r²SCAN-D4//ωB97X-D3(BJ) predicts that the gas-phase dissociative electron attachment e⁻ + WCl5(OSiMe3) → WCl5 + OSiMe3⁻ (remark: not checked against measurements) has a thermochemical reaction threshold ΔE(0 K) of 0.91 eV.
LAK on r²SCAN geometries predicts that an In atom (neighbours O at 2.09, 2.10, 2.10 and 2.25 Å; nearest metal Ga at 3.21 Å; 2.03 Å from the defect) with the most spin in its sphere at an O vacancy with one H 3.3 Å away (charge 0; as H on metal; the missing O was bonded to 2 In, 1 Ga and 1 Zn; the metals nearest to the vacant site are In at 1.9 Å, In at 2.0 Å, In at 2.6 Å, In at 2.8 Å and Ga at 3.4 Å) in amorphous phase of In-Ga-Zn-O with 2:3:1 cation stoichiometry (remark: not checked against measurements; a learned potential made the glass; the isotropic part lacks core polarization; this form is never the stable one in HSE06) has a ¹¹⁵In Fermi contact hyperfine coupling of 1905 MHz, a smallest-magnitude principal value of the ¹¹⁵In hyperfine tensor of 1851 MHz, a principal ¹¹⁵In hyperfine coupling constant of intermediate magnitude of 1855 MHz and a ¹¹⁵In hyperfine interaction along the principal axis of strongest coupling of 2008 MHz.
r2SCAN predicts that substitutional antimony on the gallium site in ordered Ga0.25Al0.75P (P-43m) (alloy with ordered site occupancies) has a number of unpaired electrons (q = +2) of 0.0, a number of unpaired electrons (q = +1) of 1, a number of unpaired electrons (q = 0) of 0.0 and a Sb local moment for q = +1 (PAW sphere) of 0.10 μB.
r²SCAN with semicore states predicts that an O atom (bonded to 3 In at 2.04 to 2.11 Å) in amorphous phase of In-Ga-Zn-O with 10:1:1 cation stoichiometry (sample 6, generated by quenching, no defect introduced) (remark: such values missed their lab check; a learned potential made the glass) has a ¹⁷O quadrupole coupling C_Q (eQV_zz/h) of 5.52 MHz.
HSE06-D3(BJ) on r²SCAN+rVV10 geometries gives monolayer PtSSe on monolayer HfS2, Se-Pt-S from the bottom, in the stacking halfway between AbC AbC and AbC BcA (stacking sequence read from the bottom up, capital letters denote anions, lattice-matched by strain) (remark: not checked against measurements) a potential step ΔV (upper minus lower vacuum) of -776.9 mV.
optB86b-vdW on r²SCAN geometries gives Ge migration by the vacancy mechanism in Nb2N (P-31m) (on Nb's site, paired with a vacancy of Nb) (remark: the same calculation in r2SCAN missed its lab check) a Q at fixed vacancy concentration of 2.43 eV.
rev-vdW-DF2//r²SCAN+rVV10 predicts that EtOH adsorbed on zinc-blende ZnS(110), with one H2S for each top Zn, a third of them split into SH and H (coverage 0.82 per nm², intact) (remark: not checked against measurements) has an adsorption energy (negative if bound) of -0.54 eV.
PBEsol gives a 6-atom Zn cluster on hydroxylated monoclinic HfO2(-111), with 2.3 terminal OH and 2.3 bridging OH per nm² (lowest-energy isomer identified, without surface reaction) (remark: the same calculation in r2SCAN+rVV10 missed its lab check) an Eb = [n E_adatom/slab − E_cluster/slab − (n − 1) E_slab]/n of 0.31 eV, a dissociation energy for loss of one atom as an isolated adatom of 0.35 eV, an E_f/atom, referenced to the bulk metal of 0.95 eV, a mean adsorption energy per atom relative to free atoms (positive = exothermic) of 0.64 eV, a reaction energy for dissociation into adsorbed fragments of 4 and 2 atoms of 0.71 eV and a reaction energy for dissociation into adsorbed fragments of 3 and 3 atoms of 1.23 eV.